Calculated properties

| formula | space group | functional | volume [Å³ per atom] |
|---|---|---|---|
| GaCu2BaS4 | I-42m, #121 | PET-OMAD-S (machine-learned potential) | 20 |